Computed values

Q: What does r²SCAN (VASP, relaxed, force limit: 0.015, k points: 4) give for S for Si in the film (site 1, with 4 Ti and 1 Si as neighbours) at a contact of amorphous Ti0.50Si0.50 on Si, sample 1?
A: The E$_{seg}$ (bulk → site) is -2.67 eV, the n-SBH change is 0.046 eV and the extra volume due to the impurity atom is -0.818 Å³.

Q: What does CCSD(T) at the basis limit give for the insertion of SiH2 into H3Si-F?
A: The activation barrier for insertion is 9.36 kJ/mol and the reaction energy ΔE is -213.66 kJ/mol.

Task: estimate the a tunnelling model on HSE06 + spin-orbit coupling result for Sn in a void of the film (site 1, with 1 Ti and 8 Si as neighbours) at a contact of amorphous Ti0.50Si0.50 on Si, sample 1.
Answer: log₁₀(ρ$_{c}$ in Ω·cm²) -9.25

Q: What does r²SCAN (our DFT code, on VASP's structure, k points: 4) give for As for Si in plane 4 (site 1, with 4 Si as neighbours) at a contact of amorphous Ti0.33Si0.67 on Si, sample 3?
A: The E$_{seg}$ (bulk → site) is -0.43 eV and the n-SBH change is -0.839 eV.